Calculated properties

With r2SCAN meta-GGA, we obtain for Y5Au4N [Pmmn] (no spin) an energy of formation of -1.1 eV/atom.
Calculations on GaY2Ge2 [P4/mbm, #127] with r2SCAN meta-GGA yield a shear modulus of 26 GPa and a Young's modulus of 70 GPa.
With r2SCAN meta-GGA, we obtain for ordered CaHf0.5Ti0.5O3 [P2_1/c, #14] a volume of 12 Å³/atom.
Calculations on double perovskite WFeCa2O6 with r2SCAN meta-GGA yield a density of 5.94 g/cm³, an energy above competing phases of 17 meV/atom, a cohesive energy of 6.05 eV/atom and a states at Fermi level of 0.10 per eV per atom.
Calculations on PO2 [Cm, #8] (compare: mixture) with BEEF-vdW against the same mixture (remark: relaxed again to a c axis 7% longer than its try's) yield an energy in BEEF-vdW above the mixture of its competing phases of 4 meV per atom.
Calculations on Tl2KSbO6 [C2/m, #12] with rev-vdW-DF2 yield an energy of formation of -1.2 eV/atom.
Calculations on Al2O2ClF [P2_1/m, #11] with r2SCAN+rVV10 yield a volume of 13 Å³/atom.
With r2SCAN meta-GGA, we obtain for TaMn7O12 [Im-3, #204] a volume of 10 Å³/atom.